DFT results

According to PET-OMat-S (machine-learned potential), the neutral barium self-interstitial in B1 BaS (barium-rich, 32 atoms/cell) has a defect formation energy of 3.17 eV. According to vdW-DF-cx, a neutral O vacancy (4-fold site) in Al3InO6 (space group R3) (40-atom cell, from the pure elements) (remark: doubtful: it includes the strain energy of another functional's geometry) has a defect formation energy of 4.73 eV. According to DFT-LDA, a neutral P vacancy in Al2PAs (space group R3m) (under +1.2% of biaxial strain in the (0001) plane ({111} on the underlying cubic axes), 28-atom cell, from the pure elements) (remark: doubtful: it includes the strain energy of another functional's geometry) has a defect formation energy of 4.53 eV. At the MACE-MPA-0+D3(BJ) (machine-learned potential) level, neutral antisite indium on the gallium sublattice (next to 1 Ga and 3 Te) in Ga3InTe2Se2 (space group P3m1) (32 atoms per supercell, pure elements as reference) shows a defect formation energy of 0.30 eV. At the GGA-PBEsol level, the neutral carbon interstitial in MnMg14Ca (space group Amm2) (32 atoms per supercell, pure elements as reference) shows a defect formation energy of 0.51 eV. According to SevenNet-l3i5 (machine-learned potential), the neutral lithium interstitial in sinoite (Si2N2O) (30 atoms per supercell, pure elements as reference) has a defect formation energy of -0.10 eV. At the PET-OMat-S+D3(BJ) (machine-learned potential) level, the neutral selenium vacancy in ordered SnS1.5Se0.5 (space group P3m1) (24 atoms per supercell, pure elements as reference) shows a defect formation energy of 1.44 eV. According to MACE-MPA-0 (machine-learned potential), the neutral copper interstitial in TaScBa2O6 (space group Amm2) (30 atoms per supercell, pure elements as reference) has a defect formation energy of 4.35 eV. According to PBE+D3, a neutral Ca vacancy in Rb2Ca2AsSb (space group P4mm) (under +1.5% of biaxial strain in the (001) plane, 24-atom cell, from the pure elements) (remark: doubtful: it includes the strain energy of another functional's geometry) has a defect formation energy of 3.97 eV. At the PET-MAD-S 1.6 (machine-learned potential) level, the neutral nitrogen vacancy in MoN (space group P63/mmc) (nitrogen-rich, 32 atoms/cell) shows a defect formation energy of 1.42 eV. At the GGA-PBEsol level, the neutral lithium interstitial in 4H-Ge (space group P63/mmc) (32 atoms per supercell, pure elements as reference) (remark: doubtful: it includes the strain energy of another functional's geometry) shows a defect formation energy of -0.10 eV. At the GGA-PBE level, neutral antisite selenium on the tin sublattice in SnZrSe4 (space group Imma) (24 atoms per supercell, pure elements as reference) shows a defect formation energy of 1.45 eV.